Compound; Symmetry; System; Method; Result
Rb2Li2ThO4 (rubidium lithium thorium oxide); C2/m, no. 12; (010) in-plane biaxial strain of +0.75%; hybrid DFT (HSE06); computed Eg (direct) 5.104 eV
ordered Ga0.5Al0.5BN2; Pm, no. 6; (010) in-plane biaxial strain of -1.5%; hybrid DFT (HSE06); "computed Eg (direct) 5.726 eV; E_strain 8.451 meV/atom; average in-plane stress (tensile positive) -11.07 GPa"
CdAs2 (cadmium arsenide); I4122, no. 98; (001) plane strained biaxially by -3%, remaining dimensions unchanged; PBE0; computed Eg (direct) 2.107 eV
ordered Mg0.2Cd0.8O; I4/m, no. 87; (100) in-plane biaxial strain of -2%; DFT (r2SCAN); computed Eg (direct) 1.829 eV